Computed values

Compound & Space group & Case & Functional & Defect formation enthalpy ΔH$_{f}$ [eV] \\
\hline
Ni$_{4}$Ga$_{3}$Ge & R3 & $\mathrm{v_{Ge}}^{0}$, 32-atom cell, chemical potentials of the pure elements & r²SCAN & 1.73 \\